{"compound": "Ti(SeO₃)₂", "space_group": "#205", "method": "hybrid DFT (HSE06)", "static relative permittivity": 18.0}
{"compound": "ZnGeS₂", "space_group": "#62", "method": "DFT (r2SCAN)", "static relative permittivity": 11.3}